Computed values

Crystal & Symmetry & Theory & Lowest optical phonon at the zone centre (negative if imaginary) [cm⁻¹] \\
\hline
Nb2W3Mo4 & P-3m1 & HSE06 & 122.4 \\